According to r2SCAN on r2SCAN+rVV10 geometries, a surface Si atom (bonded to 3 O, and to C of the adsorbate; 1.7 Å below the adsorbate-free surface's top heavy atom) beside reacted C2F4 (turned into C2HF4O (with OH from the slab, on Si)) on α-cristobalite SiO2(101) with 4.9 single silanols per nm² (coverage 0.61 per nm²) (remark: other products may be lower) has a Bader charge on Si in the ground state of 3.13 e and a Bader charge of Si with the core hole (hole charge included) of 3.03 e.
At the r2SCAN on r2SCAN+rVV10 geometries level, a surface Si atom (bonded to Cl and 2 Si, and to O of the adsorbate; 1.9 Å below the adsorbate-free surface's top heavy atom) beside reacted butanal (inserted into a surface Si-Si bond) on 2×1-reconstructed Si(100) slab with both atoms of every dimer singly Cl-terminated (coverage 0.85 per nm²) (remark: other products may be lower) shows a Bader charge on Si in the ground state of 1.49 e and a Bader charge of Si with the core hole (hole charge included) of 0.64 e.